Calculated properties

[transition-state theory on r2SCAN+rVV10] amorphous SiO2 with 4.1 OH/nm², reaction O-H* + InCp → O-In* + CpH (InCp = (cyclopentadienyl)indium) at a full inhibitor layer of (dimethylamino)trimethylsilane (bound by SiMe3(NMe2) + H* → SiC3H9* + C2H7N; 2.8 per nm²), less one molecule per cell,, 1.45 nm² periodic slab, gas held at 10 Pa (remark: not checked against measurements; one patch of a glass that a learned potential made; the slab has a lower form; with estimated vibrations): log10 of the rate constant of desorption of the gaseous product in s⁻¹ (250 °C) = 12.1, log10 of the reaction probability per collision (250 °C) = -6.2